With DFT (r2SCAN), we obtain for titanium disilicide (space group Fddd) (C54 structure, axes b < a < c, in shear on (011) along [0-11], other stresses relaxed) an elastic strain energy per atom at a shear strain of 21% of 223.4 meV atom⁻¹, an elastic strain energy per atom at a shear strain of 24.5% of 285.7 meV atom⁻¹, an elastic strain energy per atom at a shear strain of 26.2% of 316.7 meV atom⁻¹ and an elastic strain energy per atom at a shear strain of 28% of 346.2 meV atom⁻¹.
Calculations on aluminium nitride (space group P63mc) (wurtzite structure, in compression along [2-1-10], other stresses relaxed) with DFT (r2SCAN) yield an energy increase ΔE over the unstrained state at 12% compressive strain of 211.2 meV atom⁻¹ and an energy increase ΔE over the unstrained state at 14% compressive strain of 301.1 meV atom⁻¹.
With DFT (r2SCAN), we obtain for wolfram (space group Im-3m) (in uniaxial strain normal to (111), lateral lattice held) an elastic strain energy per atom under a tensile strain of 1.2% of 3.7 meV atom⁻¹, an elastic strain energy per atom under a tensile strain of 3% of 21.8 meV atom⁻¹, an elastic strain energy per atom under a tensile strain of 6% of 79.7 meV atom⁻¹, an elastic strain energy per atom under a tensile strain of 9% of 165.6 meV atom⁻¹, an elastic strain energy per atom under a tensile strain of 12% of 272.5 meV atom⁻¹ and an elastic strain energy per atom under a tensile strain of 15% of 394.0 meV atom⁻¹.
With DFT (r2SCAN), we obtain for elemental ruthenium (space group Fm-3m) (in tension along [111], other stresses relaxed) an elastic strain energy per atom under a tensile strain of 1% of 2.5 meV atom⁻¹ and an elastic strain energy per atom under a tensile strain of 2.5% of 15.0 meV atom⁻¹.
With DFT (r2SCAN), we obtain for trisilicon tetranitride (space group P63/m) (β-Si3N4-type structure, in shear on (01-10) along [2-1-10], other stresses relaxed) (remark: past the peak, where the crystal may have given way) an elastic strain energy per atom at a shear strain of 20.6% of 165.7 meV atom⁻¹.
Calculations on Ir (space group Fm-3m) (in uniaxial strain normal to (100), lateral lattice held) with DFT (r2SCAN) yield an elastic strain energy per atom under a tensile strain of 1.2% of 4.0 meV atom⁻¹, an elastic strain energy per atom under a tensile strain of 3% of 23.9 meV atom⁻¹, an elastic strain energy per atom under a tensile strain of 6% of 89.4 meV atom⁻¹ and an elastic strain energy per atom under a tensile strain of 9% of 187.5 meV atom⁻¹.
Calculations on aluminium arsenide (space group F-43m) (in tension along [111], other stresses relaxed) with DFT (r2SCAN) yield an elastic strain energy per atom under a tensile strain of 15% of 183.9 meV atom⁻¹, an elastic strain energy per atom under a tensile strain of 17.5% of 235.8 meV atom⁻¹, an elastic strain energy per atom under a tensile strain of 18.8% of 261.7 meV atom⁻¹ and an elastic strain energy per atom under a tensile strain of 20% of 287.0 meV atom⁻¹.
With DFT (r2SCAN), we obtain for columbium (space group Im-3m) (in shear on (123) along [-1-11], other stresses relaxed) an elastic strain energy per atom at a shear strain of 1.4% of 0.2 meV atom⁻¹.